Simulation summary

Pb2ZrNbO6 (P4/mmm, tetragonal), external pressure of 4 GPa; LAK; calculated energy gap: 0.00 eV
CoCu (P-6m2, hexagonal), +2% strain along the [11-20] axis, no transverse cell relaxation; r2SCAN; density of states within about 0.2 eV of the Fermi energy: 0.585 states/eV per atom; mean carrier speed at the Fermi energy: 4.840 10⁵ m/s; spin polarization near the Fermi level: -53.38 %; largest local spin magnetic moment μ_spin: 1.996 Bohr magnetons
NbMoN2 (P-3m1, trigonal); PBE; density of states within about 0.2 eV of the Fermi energy: 0.412 states/eV per atom; mean carrier speed at the Fermi energy: 5.888 10⁵ m/s
ScGaN2 (R-3m, rhombohedral), (0001)-plane biaxial strain: -0.5%; PBEsol; relative change in the (0001) interplanar spacing: 0.244 %
rutile germania; GW (G0W0 from PBE); calculated energy gap: 3.05 eV [experimental value: band gap 4.68 eV (rutile)]
MoSTe (Cm, monoclinic), +4.5% strain along the [001] axis, no transverse cell relaxation; r2SCAN; calculated smallest direct gap: 0.964 eV
Li3Fe4SnO8 (P-1, triclinic); r2SCAN; net magnetization: 0.05 μB/atom
YCuSe2 (P21/c, monoclinic), (100)-plane biaxial strain: +3%; PBEsol; average electron effective mass: 0.19 mₑ
Ca4Mn5Ge6 (Cmc21, orthorhombic); PBE; lattice parameter a: 4.270 Å; lattice parameter b: 18.94 Å; unit-cell edge length c: 15.47 Å
BST50 (P4/mmm, tetragonal); PBEsol; average electron effective mass: 0.56 mₑ
GeSn5N8 (Pm, monoclinic); HSE03; calculated smallest direct gap: 1.089 eV
CuCdS2 (C2/m, monoclinic); PET-OMAD-S (machine-learned potential); ΔH_f: -0.29 eV atom⁻¹
LuYAl2O6 (Imm2); PBEsol; polycrystalline shear wave velocity: 3.857 km/s; elastic-constant Debye temperature T_D: 594.1 K
tungsten disulphide, two-dimensional crystal; r2SCAN (remark: without LO-TO splitting); top zone-centre optical mode: 436 cm^-1
B4N3As (Imm2, orthorhombic); PBE+D3(BJ); density: 3.060 g cm⁻³; avg. NN distance r_NN: 1.533 Å; lattice parameter a: 2.718 Å; lattice parameter b: 13.24 Å; unit-cell edge length c: 4.830 Å; mean distance d_avg of the 3 nearest atoms from the As site: 1.776 Å
Pb2SiGe3 (P3m1); PBE; cell volume per atom: 28.4 A^3/atom
Ba2TiPbO6 (P4/mmm, tetragonal); SevenNet-0 (machine-learned potential); B_0: 118 GPa
Ba3SrNb2O9 (P-3m1, trigonal), uniaxially strained by -2% along [0001]; PBEsol; average lateral strain: 0.513 %
InGa2AlP4 (Pm, monoclinic), uniaxially strained by +2% along [001]; rSCAN; cell volume per atom: 21.9 A^3/atom
boron nitride, two-dimensional crystal, in-plane strain: +0.75%, biaxial; Tersoff (force field); energy relative to the unstrained structure: 3.374 meV/atom; avg. in-plane σ_2D (tension > 0): 2.621 N/m
vacancy-ordered double perovskite Cs2TeCl6 (Fm-3m); PBEsol; density: 3.545 g cm⁻³; avg. NN distance r_NN: 2.806 Å; lattice parameter a: 10.43 Å; average distance from the Cl site to its first coordination shell: 2.554 Å [experimental value: density 3.5 g/cm³, a = 10.47 Å (K2PtCl6 type (J1_1))]
CrAl2N3 (Pmmn, orthorhombic); revPBE (remark: not the ground state); largest local spin magnetic moment μ_spin: 2.335 Bohr magnetons
B20 CoSi (P213), +2% uniaxial strain along [001], other dimensions held; MACE-MPA-0 (machine-learned potential); energy relative to the unstrained structure: 5.236 meV/atom; uniaxial normal stress (compression negative): 7.503 GPa
Ba2TiSnO6 (Fm-3m); PBEsol (remark: without LO-TO splitting); top zone-centre optical mode: 747 cm^-1